First-principles data

* Ti$_{2}$ReIr$_{2}$CoAl$_{2}$ (P$\bar{4}$m2): LDA (VWN) magnetic moment 0.0 μB/atom
* ScAuIn$_{5}$ (P4/mmm), ε_[001] = -2%, uniaxial: LDA DOS within ~0.2 eV of E$_{F}$ 0.456 states/eV per atom
* RbFeF$_{6}$ (R$\bar{3}$m), magnetic configuration: parallel: LDA+U maximum local spin moment 2.497 Bohr magnetons
* La3Mg4Sc (P4/mmm): SevenNet-l3i5 (machine-learned potential) enthalpy of formation -0.1 eV per atom
* hemusite (Cu$_{6}$SnMoS$_{8}$), +3.6% [110]/[001] shear strain: LDA calculated lowest direct band-gap energy E$_{dir}$ 0.656 eV
* Sr$_{2}$Pt$_{3}$LiSb$_{4}$ (P$\bar{4}$m2): HSE06 DOS within ~0.2 eV of E$_{F}$ 0.300 states/eV per atom
* Ni$_{8}$Zn (I4/mmm), ε_[110] = -2%, uniaxial: HSE06 DOS within ~0.2 eV of E$_{F}$ 0.236 states/eV per atom, spin polarization near E$_{F}$ -9.90 %, maximum local spin moment 0.803 Bohr magnetons
* W3MoO12 (Pmmm), +0.8% biaxial strain in the (010) plane: r²SCAN strain energy 2.281 meV per atom, half-trace of the in-plane stress tensor (compression negative) 3.549 GPa
* Mg$_{5}$Ni$_{3}$O$_{8}$ (R$\bar{3}$m), magnetic configuration: parallel: PBEsol volume 9 Å3/atom
* VIrGe (P$\bar{4}$2m): r²SCAN ρ 10.59 g/cm³, average nearest-neighbor distance 2.501 Å, a-axis length 5.898 Å, cell parameter along the c axis 5.692 Å, mean distance between the V site and its first-shell neighbors 2.614 Å
* LaPt4AuGa2 (R-3m): PET-OMat-S (machine-learned potential) (remark: without LO-TO splitting) maximum zone-center phonon frequency (no LO-TO splitting) 207 cm⁻¹
* CsAg2CdF5 (Immm): PET-MAD-S 1.6 (machine-learned potential) Hill shear modulus 13.20 GPa, Hill-averaged Young's modulus 36.78 GPa, polycrystalline Poisson's ratio ν (Hill average) 0.393, speed of sound (longitudinal, polycrystalline) 3.573 km s⁻¹, S-wave velocity of the polycrystalline material 1.498 km s⁻¹, elastic Debye temperature θ$_{D}$ 194.5 K